Computed values

r2SCAN meta-GGA gives the (114) W$_4$TiSiB$_2$ surface (I4/mcm, no. 140) a surface energy γ of 3.3 J m-2. r2SCAN meta-GGA predicts that the (100) B2 CdO surface (remark: perhaps lowered by a distortion) has a surface energy γ of 0.8 J m-2. Experiment gives CdO (Fm-3m) a mean surface energy of 0.5 J/m² (rough surface enthalpy from heat of dissolution of powder, heat of solution calorimetry).